formula, symmetry, case, method, remark, result
the reaction Rh(EtCp)(chd)* + O* → Rh(cyclo[C(CHCH3)CHCHCHCH])(chd)* + OH* on Rh(211) precovered with 7.9 O per nm², -, "1.78 nm² cell, chd: 1,3-cyclohexadiene", harmonic transition-state theory on r²SCAN+rVV10//rev-vdW-DF2, "the same calculation in rev-vdW-DF2 missed its lab check on clean surfaces' barriers; the layer rearranges into a higher form than its reference, and a lower one may exist; an adsorbate's ring lies on the surface, and has nearly left its metal; the slab's lower magnetic state isn't used; may be too fast, as any rise to the separated fragments isn't counted", log10 of the forward reaction rate per site in s⁻¹ at unit coverages and 200 °C -0.5; log10 of the forward reaction rate per site in s⁻¹ at unit coverages and 300 °C 2.0; log10 of the forward reaction rate per site in s⁻¹ at unit coverages and 400 °C 3.7
gaseous Hf(OMe)4(CO), -, name: carbonyltetramethoxohafnium, binary-encounter-Bethe (BEB) theory on G0W0 levels//ωB97X-D3(BJ), not checked against measurements, total electron impact ionisation cross-section at 70 eV 27.0 Å²; total electron impact ionisation cross-section at 100 eV 27.0 Å²; total electron impact ionisation cross-section at 200 eV 22.2 Å²; total electron impact ionisation cross-section at 500 eV 13.4 Å²; total electron impact ionisation cross-section at 1000 eV 8.24 Å²
perovskite-type SrTiO3 in which bismuth replaces 2 of the strontium atoms and scandium replaces 2 of the titanium atoms in 8 formula units, -, "single SQS cell, no applied stress, space group Cc, pseudocubic a ≤ b ≤ c, one domain, 0 K, clamped lattice", GGA-PBEsol, "the same calculation in r2SCAN+rVV10 missed its lab check; the cell is polar, so this may be a frozen ferroelectric's response; omits the quantum motion that keeps real SrTiO3 non-polar", mean static relative permittivity 56.6; static κ along the a axis 83.3; static dielectric tensor component εbb 43.2; c-axis static κ 43.2
hydrogen interstitial (H_i) in a-In-W-Zn-O with In:W:Zn = 3:1:2, -, "155-atom cell, configuration 2, Fermi energy at the conduction band edge, ½H2 reference", HSE06 (relaxed in HSE06), "a learned potential made the glass; the activation energy is too high, to judge by measurements on In-Ga-Zn oxides", "formation energy of the most stable site plus percolation barrier for migration, charge +1 0.74 eV"
amorphous Ga-Zn oxide (Ga:Zn = 2:1), -, "Zn atom (neighbours O at 1.94, 1.98, 2.05, 2.22 and 2.27 Å; nearest metal Ga at 3.12 Å; 3.34 Å from the defect) at an O vacancy with one H 3.6 Å away (charge 0; as H on metal; the missing O was bonded to 2 Ga and 1 Zn; the metals nearest to the vacant site are Ga at 1.6 Å, Ga at 1.8 Å, Zn at 2.1 Å, Ga at 3.2 Å and Ga at 3.3 Å)", HSE06 on r²SCAN geometries, not checked against measurements; a learned potential made the glass; the isotropic part lacks core polarization; this form is never the stable one in HSE06, a_iso(⁶⁷Zn) 11.6 MHz; ⁶⁷Zn hyperfine coupling Axx (smallest-magnitude principal value) 10.5 MHz; intermediate-magnitude principal value of the ⁶⁷Zn hyperfine tensor 10.9 MHz; ⁶⁷Zn HFC tensor principal value of greatest magnitude 13.4 MHz
OH-terminated AlN(0001) with H2O replacing OH on one in four of the top Al atoms, -, "surface O atom (bonded to H and Al; accepting an H bond from O, donating an H bond to O; level with the adsorbate-free surface's top heavy atom) beside intact adsorbed H2O, θ = 1.00 nm⁻²", r²SCAN on r²SCAN+rVV10 geometries, "the slab has an unscreened polarization field; the surface is metastable, as it has a lower form", "ground-state QTAIM charge of O -1.46 e; Bader charge on O in the core-hole state, including the charge of the hole -0.86 e"
"I-adsorbed InP(110) (θ = 12.2 I/nm², initially adsorbate-free surface)", -, "reaction HI(g) → I(surface) + 1/2 H2(g), cell area 1.47 nm²", rev-vdW-DF2//r²SCAN+rVV10, "r2SCAN+rVV10 missed its lab check on metals; a lower structure may exist; a rebuilt layer, which a real surface needn't reach", mean energy change of the reaction on going from zero to this coverage -0.91 eV
ZnSe, -, "complex of a missing zinc atom and a chlorine dopant on a selenium site, charge -1, atom: Cl with 3 Zn at 2.47 to 2.48 Å, part of the defect", r²SCAN ΔSCF, "such values missed their lab check, which had only other elements", "Cl 2p XPS chemical shift vs. Cl on the Se site (q = +1) -0.79 eV; Cl 2p BE shift due to initial-state effects, relative to the Cl-on-Se defect at q = +1 -0.92 eV; final-state component of the Cl 2p CLS (vs. Cl_Se with q = +1) 0.13 eV"
Ta2N, P-31m, "interstitial B, another low site, B next to 6 Ta and 1 N, host N displaced off the lattice sites, 2.09 Å from the nearest ideal Ta site", r²SCAN+rVV10 on rescaled r²SCAN geometries, "not checked against measurements; the lowest interstitial has a host atom off its site, which may take a high barrier to reach", "energy relative to r2SCAN's most stable site (B next to 6 Ta, host N displaced off the lattice sites), without zero-point energy 0.07 eV"
adsorbate-free β-Ga2O3(010), -, "surface Ga atom (bonded to 5 O; 1.7 Å below the adsorbate-free surface's top heavy atom) beside reacted AlCl3 (split into AlCl2 (on Ga and O) and Cl (on Ga)), θ = 0.73 nm⁻²", r²SCAN ΔSCF on r²SCAN+rVV10 geometries, "its lab check passed, but had no case like this; the surface is metastable, as it has a lower form; its calibration, in a metal, may not carry over; other products may be lower", "Ga 2p3/2 binding energy (referenced to the vacuum level of the adsorbate-free surface, calibrated to one measured line) 1123.68 eV"
alpha-quartz SiO2, -, "complex of a missing oxygen atom and a magnesium dopant on a silicon site, N↑ − N↓ equivalent to 0 μB at q = +2 and 1 μB at q = +1, higher-lying local minimum at q = +1", DD-r²SCAN, it has rearranged away from the named sites; a lower electronic state was found; an unsure charge correction; such values missed their lab check, "relaxation energy in charge state +2, from the equilibrium geometry of charge state +1 4.72 eV; relaxation energy in charge state +1, from the equilibrium geometry of charge state +2 5.46 eV"
hydroxylated w-ZnO(0001) with a bridging OH coverage of 5.6 nm⁻², -, "surface Zn atom (bonded to 5 O; 1.1 Å below the adsorbate-free surface's top heavy atom; one of 2 alike) beside intact adsorbed SiMe3(NMe2), θ = 0.92 nm⁻²", r²SCAN ΔSCF on r²SCAN+rVV10 geometries, "its lab check passed, but had no case like this; the slab has an unscreened polarization field; the slab's own field lowers the top's lines by roughly 0.2 eV against the substrate's; a bond of the surface opens", "binding energy offset of the zinc 2p3/2 photoemission peak from the substrate's own peak 0.19 eV; Zn 2p3/2 CLS in the initial-state approximation, relative to the substrate peak -0.25 eV"
the reaction cyclo[C(CH2CH3)(O)CHCHCHCH]* → (EtCp)* + O* on Ir(100), -, -, rev-vdW-DF2, not checked against measurements, reaction energy for separately adsorbed reactants and products -0.70 eV
amorphous In-Zn oxide (In:Zn = 2:1), -, "O atom (bonded to 2 In and 1 Zn; to 2 In and 2 Zn without the defect; 3.46 Å from the defect) at interstitial H (charge -1; as a hydroxyl; nearest metals Zn at 2.4 Å, In at 2.5 Å, Zn at 2.6 Å, In at 2.8 Å and In at 3.1 Å)", HSE06 on r²SCAN geometries, "such values missed their lab check; a learned potential made the glass; metals trap two of the electrons, and in HSE06 such forms are almost never as stable as charge +1; includes a lasting rearrangement of the glass", ¹⁷O NMR quadrupolar coupling parameter C_Q 4.15 MHz
polar orthorhombic (Pca21) HfO2 with Ba on 6.25% of the cation sites and compensating vacancies on 3.12% of the O sites, -, "(001) thin film, in-plane biaxial strain -2%, one Hf30Ba2O62 quasirandom supercell, homogeneous ferroelectric switching along the Pbcm path in which O²⁻ penetrates the cation planes", r²SCAN+rVV10, -, mean anion displacement relative to the cations 0.626 Å; average dynamical charge per anion along the switching path -2.00 e
Zn2SnO4 (P4122) with W on 6.25% of the Zn sites (1.5×10²¹ cm⁻³), -, "periodic array of neutral dopants, site beside 6 O, at the undoped r2SCAN lattice, site symmetry 2, no spin-orbit coupling", LAK on r²SCAN geometries, the same calculation in HSE06 missed its lab check, "Burstein–Moss shift ΔEBM (undoped host, rigid bands, same electron concentration) 1.357 eV; optical effective mass m*_opt from rigidly filling the undoped host's conduction band with as many electrons 0.466 m₀; ħω_p (unscreened, undoped host in the RBA, equal electron density) 2.14 eV"
corundum (Al2O3), -, "lithium dopant on an aluminum site, total magnetization (μB): 2 for q = +2, 1 for q = +1", HSE, "the carrier changes its orbital on the way; from an extrapolated curve; such barriers missed their lab check, and real ones can be far lower", "classical thermal barrier for hole capture from the 1D configuration-coordinate model, starting charge state +1 0.20 eV; Eb (Marcus), hole capture, q = +1 0.21 eV"
4H-SiC, P63mc, "B on Si's site next to Ga on Si's site, 4H polytype, charge -1, spin 1/2, on the hexagonal site of Si and the hexagonal site of Si, about C1 symmetry, nucleus: B with 4 C at 1.67 to 1.82 Å, part of the defect, 1.67 Å from the atom with the most spin", r²SCAN on HSE06 geometries, -, e²qQ/h for ¹¹B 0.74 MHz; site spin magnetisation (Voronoi-cell integration) 0.000 electrons
"bare tetragonal SrTiO3(001), TiO2-ended", -, "ordered monolayer of the carboxylic acid C7H6O2 (R-COOH → RCOO* + H*, R = phenyl, H* on a surface anion)", BEEF-vdW on rev-vdW-DF2 geometries, "not checked against measurements; a small difference, which magnifies errors", differential reaction energy per molecule from 2.20 to 3.30 molecules/nm² (negative = favorable) -2.1 eV; differential reaction energy per molecule from 3.30 to 4.95 molecules/nm² (negative = favorable) -0.6 eV
the product complex of the gas-phase ligand exchange Cu(iPr-amd) + Al(C2H5)3 → Cu(C2H5) + Al(iPr-amd)(C2H5)2, -, "singlet; iPr-amd: N,N'-diisopropylacetamidinate", ωB97M-V//ωB97X-D3(BJ), not checked against measurements, ΔH_298 with respect to the isolated reactants -231.7 kJ/mol
TiN, Fm-3m, "free-standing [111] nanowire (d = 1.26 nm), Ti48N48 per period, 96 atoms in total", PBEsol on rescaled r²SCAN geometries, -, largest local magnetic moment on any atom 0.17 μB; minimum local magnetic moment (negative if antiparallel to the largest) -0.02 μB; Σμ_i over all atoms in the 96-atom cell 2.53 μB
gas-phase dissociative ionization e⁻ + TaF4(NHMe) → TaF4 + NHMe⁺ (rearranged) + 2 e⁻, -, -, CCSD(T)//ωB97X-D3(BJ), not checked against measurements, thermochemical threshold at 0 K 10.02 eV
"attack by H2O2, with retention of its O–O bond, that ruptures the Ge–O bond of a GeF3-OGe(OH)3 cluster representing GeO2 in aqueous medium", -, "extra explicit waters: 3, etchant: 1 M, mechanism: associative", B3LYP-D4/C-PCM, this method missed its lab check, ΔG(lower → upper point) at T = 25 °C using the barrier-determining pair from ωB97M-V 37.2 kJ/mol
gas-phase dissociation VEt4 → VEt3 + C2H5, -, -, ωB97M-V//ωB97X-D3(BJ), not checked against measurements, dissociation energy at 0 K 1.91 eV